DFT results

With DFT-r2SCAN, we obtain for Hf2TiRh3(110) surface [P4/mmm, No. 123] (8.7 Å slab) a WF of 4.11 eV.
With DFT (LDA), we obtain for TiIrCoSi(110) surface [F-43m, No. 216] (8.3 Å slab) (remark: not the ground state) a WF of 4.71 eV.
Calculations on LaAl2Ge2(11-20) surface [P-3m1, No. 164] (6.4 Å slab) with DFT-r2SCAN yield a WF of 3.62 eV.
With DFT-r2SCAN, we obtain for the (10-10) surface of Hf6Sb2As [P-62m] (19.4 Å film) a WF of 4.01 eV.
With DFT-PBEsol, we obtain for Mg4HfAg5(101) surface [P4/mmm, No. 123] (12.5 Å slab) a WF of 3.92 eV.
Calculations on Ca2In(010) surface [Pnma, No. 62] (10.6 Å slab) with DFT-PBEsol yield a WF of 3.14 eV.
Calculations on IrRhZnGa(110) surface [F-43m, No. 216] (6.3 Å slab) with DFT-PBEsol yield a WF of 4.94 eV.
Calculations on InSnSb(11-20) surface [R3m, No. 160] (8.5 Å slab) with r2SCAN+SOC yield a WF of 4.42 eV.
With DFT-r2SCAN, we obtain for a (10-10) film of CrIr5 (about 12 Å thick ({11-20} on the underlying hexagonal axes), with Co for the outermost Ir) (remark: doubtful: the cells may be in different spin or electronic states, so their differences needn't come from the stated change) a WF of 4.35 eV.
Calculations on a (100) film of CaMgPd (about 14 Å thick, with Sn for the outermost Mg) with DFT-PBEsol yield a WF of 4.04 eV.
Calculations on SrMgAg(100) surface [P4/nmm, No. 129] (9.1 Å slab) with DFT-HSE06 yield a WF of 2.96 eV.
Calculations on the (100) surface of YIrSi3 [I4mm] (8.3 Å film) with DFT-HSE06 (remark: doubtful) yield a WF of 4.30 eV.
With vdW-DF2, we obtain for Pd5Se4(010) surface [P2_1/c, No. 14] (9.2 Å slab) a WF of 5.22 eV.
With DFT-PBEsol, we obtain for CrIrCo2(110) surface [Cmcm, No. 63] (8.8 Å slab) (remark: doubtful) a WF of 5.08 eV.
With DFT (LDA), we obtain for SrPdSi(001) surface [P2_13, No. 198] (13.0 Å slab) a WF of 3.51 eV.
With DFT-r2SCAN, we obtain for Ag3CuIn3(0001) surface [P6_3/mmc, No. 194] (11.2 Å slab) a WF of 4.32 eV.
Calculations on Ta2AuAl(110) surface [P4mm, No. 99] (8.0 Å slab) with r2SCAN+SOC yield a WF of 4.52 eV.
With DFT-PBEsol, we obtain for YbMgGe(100) surface [Pnma, No. 62] (7.2 Å slab) a WF of 2.37 eV.
Calculations on Te-site Sb in a sheet of ZrTeS4 (1/6 substitution) with DFT-r2SCAN yield a WF of 6.05 eV.
Calculations on La2CoPtGe4(010) surface [Amm2, No. 38] (10.7 Å slab) with HISS yield a WF of 3.85 eV.
Calculations on Sc3NiAl5(10-10) surface [P-62m, No. 189] (17.3 Å slab) with SG4 yield a WF of 3.72 eV.
With DFT-PBEsol, we obtain for BaMnFeAs2(100) surface [I-4m2, No. 119] (5.9 Å slab) a WF of 3.20 eV.
Calculations on RbAgInCl6(100) surface [C2, No. 5] (10.4 Å slab) with r2SCAN+D3(BJ)-ATM yield a WF of 6.60 eV.
Calculations on the (001) surface of TiZnBi [I4/mmm] (13.7 Å film) with DFT-HSE06 yield a WF of 4.09 eV.
With DFT-r2SCAN, we obtain for the (10-11) surface of Ni3Sn2 [R-3m] (8.8 Å film) a WF of 4.48 eV.
With DFT-r2SCAN, we obtain for a neutral Bi-on-Te antisite defect (site 3 of 5) in a sheet of BiSb3SeTe5 (supercell size: 20 atoms) (remark: doubtful) a WF of 4.97 eV.
Calculations on MoAs2(110) surface [C2/m, No. 12] (6.1 Å slab) with TASK yield a WF of 4.55 eV.
With r2SCAN+rVV10, we obtain for Cd substituting for In in a sheet of InGaSeTe (1 in 9) (remark: doubtful) a WF of 5.21 eV.
With DFT-HSE06, we obtain for VNiGe(001) surface [P2_1/m, No. 11] (6.7 Å slab) a WF of 4.67 eV.
Calculations on the (110) surface of Au4Ag5 [I4/mmm] (6.1 Å film) with WC (remark: doubtful: the k-mesh, or the interpolation on it, may be too coarse) yield a WF of 4.72 eV.
With DFT-HSE06, we obtain for a film with its surfaces parallel to the (100) planes of Pd2Au6Al (~14 Å thick, indexed on the ordered crystal's axes, outermost Au replaced by Cu) a WF of 4.69 eV.
Calculations on CoCuAl(100) surface [P2_1/m, No. 11] (3.8 Å slab) with HSE03 yield a WF of 4.38 eV.